r2SCAN with semicore states predicts that a Zn atom (bonded to 4 O at 1.85 to 2.08 Å) in melt-quenched amorphous InGaZnO4 (quench rate 3 K/ps) (defect-free, quenched sample 5) (remark: such values missed their lab check; a learned potential made the glass) has a nuclear quadrupole coupling constant C_Q of ⁶⁷Zn of -27.4 MHz.
ωB97M-V/SMD//B3LYP-D4 with no outer waters and a literature proton hydration energy predicts that the aqueous half-reaction [Cu(OH)3(H2O)] + e⁻ ⇌ [Cu(OH)3(H2O)]⁻ (remark: this method missed its lab check; the method's mean absolute error on like measurements is 0.49 V) has a standard reduction potential on the SHE scale of 1.53 V.
PBEsol + defect scattering theory gives Rh on the Si site (Rh_Si) in RhSi [Pnma] (remark: not checked against measurements; only the initial slope, as a whole at.% may add far less) a direction-averaged residual resistivity per atomic percent in the dilute limit of 274 μΩ cm per at.%.
r2SCAN-D4/SMD//B3LYP-D4 gives Si-N bond breaking by H2O (HF-assisted, aqueous, Si3N4 cluster model Si(NH2)3-NH2) (3 further explicit waters, etchant at 1 mol/L, associative path) (remark: this method missed its lab check; ωB97M-V's Si-N barriers are far below those from measured etch rates) an activation free energy at 25 °C (largest rise from the reactants or any earlier minimum, on or off the pathway) of 64.1 kJ mol⁻¹ and a log10 of the reaction rate per bond in 1/s from the Eyring equation at 25 °C with 1 M etchant of 1.6.
B2GP-PLYP-D3(BJ)//ωB97X-D3(BJ) gives gaseous IrF2(NH2)⁺ (doublet, cation of: amidodifluoroiridium) (remark: spin-contaminated) an electronic energy of the quartet relative to the doublet of 0.65 eV.
DFT (LDA) gives monoclinic (P21/c) Hf0.5Zr0.5O2 with Gd on 6.25% of the cation sites, Ga on 6.25% of the cation sites and compensating vacancies on 3.12% of the O sites (stress-free, one quasi-random Hf14Zr14Gd2Ga2O62 cell) (remark: not checked against measurements) a minimum pseudocubic lattice parameter of 5.091 Å, a pseudocubic lattice parameter b_pc, with a_pc ≤ b_pc ≤ c_pc of 5.135 Å and a max(a_pc, b_pc, c_pc) of 5.247 Å.
scalar-relativistic r2SCAN predicts that the isolated neutral Mn–Ga diatomic system (lowest electronic state found, positive if the Ga end is positive) has a dipole moment with the atoms 2 Å apart of -1.30 D and a dipole moment with the atoms 2.2 Å apart of -1.46 D.
RPBE//rev-vdW-DF2 predicts that I atom transfer from adsorbed MoI3 to the Si-terminated Mo3Si(110) surface, leaving MoI2* (remark: this method puts whole depositions too far uphill) has a reaction energy with each species adsorbed separately of -0.01 eV.
rev-vdW-DF2//r2SCAN+rVV10 gives the reaction MoO2Cl2 → MoO2Cl* + Cl* at a full inhibitor layer of hexamethyldisilazane (bound by SiMe3(NHSiMe3) → SiC3H10N* + SiC3H9*; 1.3 per nm²) on bare (110) face of molybdenum (1.54 nm² cell) (remark: not checked against measurements; an unconfirmed saddle; the inhibitors move aside, over an unknown barrier) a ΔE‡ relative to the separated reactants of -3.41 eV.
hybrid DFT (HSE06) gives Ga-site W (W_Ga) in wurtzite GaN [P63mc] (in its lowest form at each charge) (remark: not checked against measurements) a formation enthalpy change ΔH_f of the defect (q = +2, E_F = E_VBM) at -1.5% hydrostatic volumetric strain of 111 meV, a formation enthalpy change ΔH_f of the defect (q = +2, E_F = E_VBM) at +1.5% hydrostatic volumetric strain of -107 meV, a strain-induced shift in formation energy under -2% in-plane biaxial strain on (001), q = +2, E_F = E_VBM of 409 meV, a strain-induced shift in formation energy under +2% in-plane biaxial strain on (001), q = +2, E_F = E_VBM of -130 meV, an E_form(ε = -1%) − E_form(ε = 0), uniaxial σ ∥ [100], q = +2, E_F = E_V, lowest-energy orientation of 131 meV and an E_form(ε = +1%) − E_form(ε = 0), uniaxial σ ∥ [100], q = +2, E_F = E_V, lowest-energy orientation of -10 meV.
PBE0-D3(BJ)//ωB97X-D3(BJ) gives the reaction ZrHF3(g) → ZrHF2(g) + F(g) (remark: not checked against measurements) a 0 K bond dissociation energy of 6.70 eV.
ωB97M-V//PBE0-D3(BJ) predicts that the gas-phase reaction WF6 + SiH4 → WHF5 + SiH3F (remark: not checked against measurements) has a reaction enthalpy at 298 K of 42.2 kJ mol⁻¹, a reaction Gibbs free energy at 298 K and 1 bar of 31 kJ mol⁻¹, a reaction Gibbs free energy at 500 K and 1 bar of 24 kJ mol⁻¹ and a reaction Gibbs free energy at 700 K and 1 bar of 18 kJ mol⁻¹.
B3LYP-D4/C-PCM predicts that the initial intermediate in the rupture of the Si-N bond of Si(NH2)3-NH2, a molecular model of silicon nitride, by the NH2O⁻ anion in water (3 further explicit waters, etchant at 1 mol/L, associative path; at this point: adduct) has a Si–N distance to the leaving group of 1.788 Å, a new Si–O bond length of 1.843 Å and a ∠(new ligand–central atom–leaving group) of 85 degrees.
DD-RSH-CAM gives Ge-site Au (Au_Ge) in GeSi3 [P-4m2] (an ordered alloy) a r_min(Au–Si), charge state q = +1 of 2.43 Å, a gold displacement from the lattice site in the +1 charge state of 0.03 Å, a r_min(Au–Si), charge state q = 0 of 2.41 Å, a gold displacement from the lattice site in the 0 charge state of 0.02 Å, a r_min(Au–Si), charge state q = -1 of 2.39 Å and a gold displacement from the lattice site in the -1 charge state of 0.08 Å.
r2SCAN+rVV10//rev-vdW-DF2 gives the reaction CH* → C* + H* on Si-terminated tetragonal WSi2(112) (remark: not checked against measurements; the surface itself rearranges) a reaction energy with each species adsorbed separately of 0.87 eV.
r2SCAN-D4//ωB97X-D3(BJ) gives the gas-phase dissociative ionization e⁻ + AsH(NHMe)2 → AsH(NHMe)⁺ + NHMe + 2 e⁻ (remark: not checked against measurements) a thermochemical onset at 0 K of 9.43 eV.